Compound	Space group	System	Theory	Remark	Result
rhombohedral Sb2ScFeO6	R3m	-	SCAN	not the ground state; doubtful	mean electron effective mass 3.09 electron masses
tetragonal Ni2MnGa	I4/mmm	(100) slab, t_film = 5.7 Å	DFT-PBE	-	net magnetic moment 1.10 μB per atom
monoclinic ordered Ba0.5Sr0.5TiO3	Cm	Fe at the Ti position (site 1 of 2), site fraction 1/6	DFT-PBEsol	-	lattice constant a 5.539 Å; lattice constant b 5.539 Å; lattice constant c 7.846 Å; mean distance from the doped site to its 6 nearest neighbours 1.906 Å; change in volume per atom -2.331 %
PdAu	-	thin film exposing the (11-20) face, approximately 7 Å thick, {110} in cubic notation, with platinum replacing the outermost palladium	DFT (r2SCAN)	-	work function 5.02 eV